Calculated properties

We ran WC on Au3Cu3Sn5Bi [#156] and found that its average DOS within approximately ±0.4 eV of the Fermi level is 0.365 states/eV per atom.

When S-site Br (BrS) (site 2 of 4) in W3MoS4Te4 [#6] (1/8 substitution) is calculated with DFT-LDA, the average DOS within approximately ±0.4 eV of the Fermi level is 0.317 states/eV per atom.

We ran rev-vdW-DF2 on TaNbW2S8 [#25] (remark: doubtful) and found that its average DOS within approximately ±0.4 eV of the Fermi level is 0.337 states/eV per atom.

When yttrium monosulphide [#71] is calculated with revTPSS, the average DOS within approximately ±0.4 eV of the Fermi level is 0.437 states/eV per atom.

When a neutral Hf-site vacancy (VHf) in Hf2TiN3 [#164] (24 atoms/cell) is calculated with DFT (PBEsol), the average DOS within approximately ±0.4 eV of the Fermi level is 0.304 states/eV per atom.

When a neutral C-site vacancy (VC) in Ti2HfCN2 [#164] (24 atoms/cell) is calculated with r2SCAN meta-GGA, the average DOS within approximately ±0.4 eV of the Fermi level is 0.334 states/eV per atom.

We ran LAK on alpha-zirconium monosilicide [#62] and found that its average DOS within approximately ±0.4 eV of the Fermi level is 0.279 states/eV per atom.

We ran DFT (PBEsol) on CuSn4 [Ccce] and found that its average DOS within approximately ±0.4 eV of the Fermi level is 0.426 states/eV per atom.

When InBNSb [R3m] is calculated with optB88-vdW, the average DOS within approximately ±0.4 eV of the Fermi level is 0.114 states/eV per atom.

We ran DFT (PBE) on CeCu2Ge2 [I4/mmm] (remark: doubtful) and found that its average DOS within approximately ±0.4 eV of the Fermi level is 1.169 states/eV per atom and its spin polarization around the Fermi energy is 57.66 %.

We ran r2SCAN meta-GGA on TiPt3Si4 [#6] and found that its average DOS within approximately ±0.4 eV of the Fermi level is 0.441 states/eV per atom.

When a two-dimensional structure of chromium diselenide is calculated with r2SCAN meta-GGA, the average DOS within approximately ±0.4 eV of the Fermi level is 0.568 states/eV per atom, the spin polarization around the Fermi energy is 69.71 % and the maximum spin magnetic moment on a single atom is 2.610 μB.

We ran DFT (PBE) on BaSr [#221] and found that its average DOS within approximately ±0.4 eV of the Fermi level is 1.519 states/eV per atom.

We ran rev-vdW-DF2 on a neutral S-site vacancy (VS) (next to 3 Ta) in WTaS4 [#187] (24 atoms/cell) and found that its average DOS within approximately ±0.4 eV of the Fermi level is 0.248 states/eV per atom.

When Ta3Nb5N8 [#156] is calculated with DFT (PBEsol), the average DOS within approximately ±0.4 eV of the Fermi level is 0.105 states/eV per atom.

When N-site O (ON) (site 1 of 2) in HfZr2N3 [#12] (O doping level: 16.7%) is calculated with DFT (PBE), the average DOS within approximately ±0.4 eV of the Fermi level is 0.331 states/eV per atom.

When Bi-site Sb (SbBi) (site 3 of 4) in Bi2Te [#164] (1/24 substitution) is calculated with RPBE (remark: doubtful), the average DOS within approximately ±0.4 eV of the Fermi level is 0.523 states/eV per atom.

We ran LDA (VWN) on iridium and found that its average DOS within approximately ±0.4 eV of the Fermi level is 0.921 states/eV per atom.

When C-site Si (SiC) in cubic columbium carbide (Si doping level: 25%) is calculated with PW91, the average DOS within approximately ±0.4 eV of the Fermi level is 0.456 states/eV per atom.

When HfZrTa2Nb2V2C8 [#160] is calculated with DFT (PBEsol), the average DOS within approximately ±0.4 eV of the Fermi level is 0.372 states/eV per atom.

When Nb6GaGe [#200] is calculated with DFT-LDA, the average DOS within approximately ±0.4 eV of the Fermi level is 1.137 states/eV per atom and the Nb3Ge–Nb3Ga mixing energy (Pm-3n endmembers as reference) is 0.167 meV per atom.

When a neutral Ta-site vacancy (VTa) (6-fold site) in Ta2NbN3 [#174] (36 atoms/cell) is calculated with DFT (PBE), the average DOS within approximately ±0.4 eV of the Fermi level is 0.199 states/eV per atom.

We ran DFT (PBEsol) on the neutral vacancy (VMo) in molybdenum (32 atoms/cell) and found that its average DOS within approximately ±0.4 eV of the Fermi level is 0.677 states/eV per atom.

When AgSn2 [#225] is calculated with PBE+rVV10L, the average DOS within approximately ±0.4 eV of the Fermi level is 0.489 states/eV per atom.

We ran DFT-LDA on In-site Zn (ZnIn) (6-fold site) in AgIn5S8 [#216] (Zn doping level: 10%) and found that its average DOS within approximately ±0.4 eV of the Fermi level is 0.194 states/eV per atom.

We ran r2SCAN meta-GGA on Ta-site Sb (SbTa) in TaIrO4 [#31] (Sb doping level: 25%) and found that its average DOS within approximately ±0.4 eV of the Fermi level is 0.262 states/eV per atom.

When Si substituting for Al in B2 RuAl [Pm-3m] (1 in 16) is calculated with rev-vdW-DF2, the average DOS within approximately ±0.4 eV of the Fermi level is 0.696 states/eV per atom.

When titanium monosilicide [#65] is calculated with r2SCAN meta-GGA, the average DOS within approximately ±0.4 eV of the Fermi level is 0.548 states/eV per atom.

When Th4Al7Zn [#10] (dopants on mutually distant sites) is calculated with vdW-DF-cx, the average DOS within approximately ±0.4 eV of the Fermi level is 0.848 states/eV per atom.

We ran r²SCAN+D3(BJ) on a neutral native B interstitial (B(i)) in ThRu2B2 [#70] (30 atoms/cell) and found that its average DOS within approximately ±0.4 eV of the Fermi level is 0.370 states/eV per atom.

When a neutral Nb-on-W antisite in NbWSe2Te2 [P3m1] (24-atom cell) is calculated with PBE+D3(BJ) (remark: doubtful), the average DOS within approximately ±0.4 eV of the Fermi level is 0.594 states/eV per atom.

When a neutral Pd-site vacancy (VPd) (site 1 of 2) in MnPd2 [#62] (24 atoms/cell) is calculated with r2SCAN meta-GGA, the average DOS within approximately ±0.4 eV of the Fermi level is 0.339 states/eV per atom, the net spin magnetic moment per cell is 0.031 μB and the maximum spin magnetic moment on a single atom is 4.209 μB.